DFT results

| compound | case | method | remark | result |
|---|---|---|---|---|
| NH3 on the bare rhodium (111) surface | not dissociated, surface concentration 1.01E14 cm-2 | r²SCAN+rVV10 | - | substrate deformation energy E_def,sub 0.06 eV; distortion energy of the adsorbate, E_dist,ads 0.01 eV; ΔE_int of the deformed adsorbate and slab -1.33 eV; change in nonlocal dispersion energy on adsorption -0.19 eV; zero-point vibrational energy difference upon adsorption 0.11 eV; highest harmonic wavenumber of the adsorbate 3540 1/cm |
| c-indium oxide | vacant In site (Va_In), charge -2, spin 1/2, on the In site with 6 O at a mean 2.19 Å, about C1 symmetry, nucleus: In with 6 O at 2.15 to 2.20 Å, 2.2 Å from the atom with the most spin | PBEsol on HSE06 geometries | this charge is never the stable one; the isotropic part lacks core polarization | indium-115 isotropic HFC constant -146 MHz; axial component of the ¹¹⁵In hyperfine tensor, (A∥ − a_iso)/2 -0.81 MHz |